Compound; Symmetry; System; Theory; Remark; Isotropic ¹³C hyperfine coupling constant [MHz]; Dipolar ¹³C hyperfine coupling constant T (A∥ = a_iso + 2T) [MHz]
4H-SiC; P6_3mc, no. 186; vacancy–Mg defect pair (V_{C}–Mg_{Si}), 4H polytype, charge +1, spin 1/2, on the hexagonal site of Si and the quasi-cubic site of C, about C1 symmetry, nucleus: C with 4 Si at 1.88 to 1.89 Å, 2.91 Å from the atom with the most spin, the 3rd highest in isotropic coupling's size of 3 such; r2SCAN on HSE06 geometries; in a test radical the isotropic part was over 25% off the all-electron value; 14.1; 6.19